Q: What does transition-state theory on optB88-vdW//r2SCAN+rVV10 (no better than guessing on published processes) give for the initial uptake of MoCl5 after the inhibitor (dimethylamino)trimethylsilane (100 Pa; a full layer wherever it stays) on bare Mo(110) versus 4H-SiC(0001), with one OH on each top Si atom (precursor at 10 Pa) (remark: r2SCAN+rVV10 missed its lab check on sticking probabilities; first steps on ideal surfaces, not a film's selectivity; this approach missed its lab check on selectivity; uptake on Mo(110) may be too high; uptake on hydroxylated SiC may be too high)?
A: The decimal log of the ratio of uptake rates on Mo(110) and on OH-terminated SiC at 250 °C is 7.3, the decimal log of the ratio of uptake rates on Mo(110) and on OH-terminated SiC at 400 °C is 7.1 and the decimal log of the ratio of uptake rates on Mo(110) and on OH-terminated SiC at 550 °C is 6.9.